CCSD(T)//ωB97X-D3(BJ) predicts that the DEA reaction of an isolated Al(OAc) molecule yielding Al⁻ and neutral OAc (remark: not checked against measurements) has a thermochemical reaction threshold ΔE(0 K) of 5.00 eV. optB86b-vdW predicts that a 6-monolayer-thick MoS2 film stacked AbA/BcB/AbA/BcB/AbA/BcB from bottom to top (sites labeled bottom to top, uppercase for anions and lowercase for cations) (remark: not checked against measurements) has an interlayer distance between the facing atomic planes of layers 1 and 2 from the bottom of 3.037 Å, an interlayer distance between the facing atomic planes of layers 2 and 3 from the bottom of 3.036 Å, an interlayer distance between the facing atomic planes of layers 3 and 4 from the bottom of 3.036 Å, an interlayer distance between the facing atomic planes of layers 4 and 5 from the bottom of 3.036 Å and an interlayer distance between the facing atomic planes of layers 5 and 6 from the bottom of 3.039 Å. binary-encounter-Bethe (BEB) theory on Hartree-Fock orbitals with an ωB97M-V threshold gives gaseous SnH(NH2) (name: amidohydridotin) (remark: not checked against measurements) a total ionization cross section at an incident electron energy of 70 eV of 7.38 Å², a total ionization cross section at an incident electron energy of 100 eV of 6.86 Å², a total ionization cross section at an incident electron energy of 200 eV of 5.11 Å², a total ionization cross section at an incident electron energy of 500 eV of 2.87 Å² and a total ionization cross section at an incident electron energy of 1000 eV of 1.71 Å². r2SCAN + spin-orbit coupling + a Boltzmann size-effect model gives LaPd [Cmcm] (averaged over orientations, single crystal with fully diffuse surfaces) (remark: not checked against measurements; its bulk resistivity comes from a calculation that missed its lab check) a ρ(295 K) of a square wire, w = h = 5 nm of 50.6 uOhm cm, a ρ(295 K) of a square wire, w = h = 10 nm of 36.9 uOhm cm, a ρ(295 K) of a square wire, w = h = 20 nm of 30.2 uOhm cm and a ρ(295 K) of a square wire, w = h = 50 nm of 26.5 uOhm cm.